LaTiGe3 in P63/mmc by r2SCAN meta-GGA -> permittivity at 633 nm (ε1) 12, permittivity at 633 nm (ε2) 21
P3Y2Zr in I4/mmm, No. 139 by r2SCAN meta-GGA -> permittivity at 633 nm (ε1) 7.0, permittivity at 633 nm (ε2) 8.0